Calculated properties

compound; space group; case; functional; computed band gap [eV]
delafossite CuAlO2; #166; +2% axial strain along [0001] at fixed cross-section; HSE06; 3.27